CdCl2 (cadmium chloride) [R-3m, No. 166], two-dimensional (2D) nanosheet, 3-layer-thick film; SCAN; EA: 4.06 eV
Ba4S3O [Pm-3m, No. 221]; DFT (PBEsol); theoretical VBM–CBM gap: 1.46 eV